A pair made of a C interstitial and a C antisite on the Si site in 4H-carborundum (4H polytype, charge -1, spin 1/2, on the quasi-cubic site of Si, about Cs symmetry, nucleus: C with 1 C at 1.51 Å and 3 Si at 1.83 to 1.94 Å, 1.51 Å from the atom with the most spin) was studied in r2SCAN on HSE06 geometries, where its net spin on the atom (in its Voronoi cell) equals 0.019 electrons.